Calculated properties

Calculations on the monoclinic InPt2Sr2 (010) surface (space group C2/c, monoclinic) (8.9 Å film) with GAM (remark: doubtful: it includes the strain energy of another functional's geometry) yield a surface formation energy of 0.76 J m⁻².

Calculations on hexagonal TiTe (space group P-6m2, hexagonal) with DFT (LDA) yield an average DOS within approximately ±0.4 eV of the Fermi level of 0.612 states/eV per atom.

With r²SCAN+rVV10, we obtain for tetragonal NiCo4 (space group I4/m, tetragonal) an average DOS within approximately ±0.4 eV of the Fermi level of 0.883 states/eV per atom, a spin polarization near E_F of -71.16 % and a largest local spin magnetic moment μ_spin of 1.934 μB.

Calculations on Te substituting for S in Pd3S (space group Cmcm) (25% Te) with hybrid DFT (HSE06) yield an average DOS within approximately ±0.4 eV of the Fermi level of 0.294 states/eV per atom.

With hybrid DFT (HSE06), we obtain for a N dopant on an O site (site 2 of 8) in monoclinic SiO2 (space group C2/m, monoclinic) (1 in 24) a computed max. energy gap near E_F of 3.329 eV, a computed E_LUMO − E_HOMO of 2.828 eV, a net spin magnetisation per cell of 1 μB and a largest local spin magnetic moment μ_spin of 0.612 μB. When undoped SiO2 (α-quartz, P3121) is measured, the band gap is 8.9 eV.

Calculations on a Br dopant on a S site (site 2 of 3) in monoclinic V5S8 (space group C2/m, monoclinic) (1 in 16) with DFT (PBEsol) yield a ΔE_sub of 0.42 eV.

Calculations on a Ni dopant on an Ir site (next to 12 Ir) in cubic GaIr7 (space group Fm-3m, cubic) (14.3% Ni) with DFT (r2SCAN) yield an average DOS within approximately ±0.4 eV of the Fermi level of 1.141 states/eV per atom.

With DFT (r2SCAN), we obtain for a neutral native Ge interstitial in tetragonal Cu4Sr2GeP3 (space group P-4m2, tetragonal) (40-atom cell) a largest displacement magnitude among host-lattice atoms of 1.257 Å.